Calculated properties

[PBEsol] Co [Fm-3m, #225], (001) surface plane, t_film = 6.9 Å: density of states within about 0.2 eV of the Fermi level = 1.222 states/eV per atom, spin polarisation near the Fermi level = -75.85 %, largest spin moment on one atom = 1.796 μB
[LDA] orthorhombic ZnSb [Pbca], (010) surface, 11.7 Å film: ionization energy = 4.55 eV